DFT results

formula, space group, system, functional, remark, result
cubic W, "Im-3m, No. 229", Ta substituting for W at the unstable stacking fault for 1/2[1-11] slip on (110), PBEsol on r2SCAN geometries, not checked against measurements, "segregation energy (on the site nearest the fault plane, negative if bound) 0.006 eV"
cubic GaAs, "F-43m, No. 216", "magnesium at a substitutional gallium site at the extrinsic stacking fault on the (111) plane, q = -1", HSE06 on r2SCAN geometries (VASP), not checked against measurements; uncertain by about 0.005 eV from the potential step across the fault, "segregation energy (on the site nearest the fault plane, negative if bound, from the side of the polar fault on which the guest's energy is lower) -0.013 eV; segregation energy (on the lowest site near the fault, negative if bound, from the side of the polar fault on which the guest's energy is lower) -0.024 eV"
cubic InSb, "F-43m, No. 216", "Cu interstitial at the (111) ISF, q = +1", HSE06 on r2SCAN geometries (VASP), not checked against measurements; a relaxation didn't converge; uncertain by about 0.005 eV from the potential step across the fault, "segregation energy (on the lowest site in the fault, negative if bound, from the side of the polar fault on which the guest's energy is lower) -0.043 eV"
cubic InP, "F-43m, No. 216", "oxygen on a phosphorus site at an antiphase domain boundary lying on (110), after a lateral shift from the ideal structure, charge state +1", r²SCAN, not checked against measurements; the reference site may not be converged, "segregation energy (on the site nearest the fault plane, negative if bound) 0.283 eV; segregation energy (on the lowest site near the fault, negative if bound) -0.284 eV"
Br substituting for one Nb atom at a depth of 0.7 Å in Si-terminated NbSi2(10-12), -, Br displaced from the lattice site after relaxation, RPBE on rescaled rev-vdW-DF2 geometries, the same calculation in rev-vdW-DF2 missed its lab check on pure metals; a host atom moved far off its site; reference state: a host atom moved far off its site, "segregation energy (from the like site 4.1 Å deep, negative if this site is favored) -5.06 eV"
cubic CdTe, "F-43m, No. 216", "Br solute atom at an Te lattice site, coherent TB on (111),, rotational twin, defect charge q = +1", HSE06 on r2SCAN geometries, not checked against measurements, "segregation energy (on the site nearest the fault plane, negative if bound, from the side of the polar fault on which the guest's energy is lower) -0.009 eV"
Ni-terminated δ-Ni2Si(100) with Mg substituted for one Ni atom 0.7 Å below the surface, -, "off-site relaxation of Mg, indices for a cell with b < a < c", RPBE on rescaled rev-vdW-DF2 geometries, the same calculation in rev-vdW-DF2 missed its lab check on pure metals, "segregation energy (from the like site 3.8 Å deep, negative if this site is favored) -1.15 eV"
"Cl-substituted NiAl(100) (Al-terminated, one Al → Cl, site depth 2.9 Å)", -, -, RPBE on rescaled rev-vdW-DF2 geometries, "the same calculation in rev-vdW-DF2 missed its lab check on pure metals; run without spin, though it may be magnetic", "segregation energy (from the like site 5.7 Å deep, negative if this site is favored) -0.49 eV"
hexagonal Ru, "P6_3/mmc, No. 194", Nb substituting for Ru at the unstable stacking fault for 1/3[1-100] slip on (0001), RPBE on r2SCAN geometries, not checked against measurements, "segregation energy (on the site nearest the fault plane, negative if bound) -0.312 eV"
cubic Ir, "Fm-3m, No. 225", substitutional V on the Ir site at the (111) intrinsic stacking fault, PBEsol on r2SCAN geometries, not checked against measurements, "segregation energy (on the site nearest the fault plane, negative if bound) -0.278 eV"
hexagonal SiC, "P6_3mc, No. 186", "substitutional Tl on the Si site at the (4,4) quadruple Shockley stacking fault on the (0001) plane, 4H polytype, Zhdanov stacking sequence running towards the silicon face, in the -1 charge state", HSE06 on r2SCAN geometries (VASP), not checked against measurements; uncertain by about 0.01 eV from the potential step across the fault, "segregation energy (on the site nearest the fault plane, negative if bound, from the bulk's hexagonal site, from the side of the polar fault on which the guest's energy is lower) 0.119 eV"
"Cl-substituted IrSi(011) (Si-terminated, one Si → Cl, site depth 2.7 Å)", -, unit cell with b < a < c, BEEF-vdW on rescaled rev-vdW-DF2 geometries, "the same calculation in rev-vdW-DF2 missed its lab check on pure metals; a whole plane shifted sideways, so it may depend on the slab's size; reference state: a whole plane shifted sideways, so it may depend on the slab's size", "segregation energy (from the like site 4.5 Å deep, negative if this site is favored) 0.48 eV"
cubic Ta, "Im-3m, No. 229", "Ni solute atom at an Ta lattice site, coherent TB on (112),, after in-plane rigid-body translation from the ideal configuration", r²SCAN, not checked against measurements, "segregation energy (on the site nearest the fault plane, negative if bound) 0.009 eV"
O in place of one N atom in the top plane of the TiN(100) surface, -, -, rev-vdW-DF2, "this method missed its lab check on pure metals; reference state: run without spin, though it may be magnetic", "segregation energy (from the like site 4.3 Å deep, negative if this site is favored) -0.54 eV"
single Sb-for-Rh substitution 0.5 Å deep in Si-terminated RhSi(011) (MnP prototype), -, "off-site relaxation of Sb, indices for a cell with b < a < c", r2SCAN+rVV10 on rescaled rev-vdW-DF2 geometries, "the same calculation in rev-vdW-DF2 missed its lab check on pure metals; metastable, as the impurity lies lower away from the site; reference state: a whole plane shifted sideways, so it may depend on the slab's size; reference state: metastable, as a structure with a displaced host atom lies lower", "segregation energy (from the like site 3.3 Å deep, negative if this site is favored) -2.17 eV"
cubic RuAl, "Pm-3m, No. 221", substitutional Sc on the Al site at the [001](110) unstable stacking fault, r²SCAN, "not checked against measurements; this method probably overstates the magnetism; the straight path's top, though a path that relaxes sideways is lower", "segregation energy (on the site nearest the fault plane, negative if bound) 0.091 eV; segregation energy (on the lowest site near the fault, negative if bound) -0.113 eV"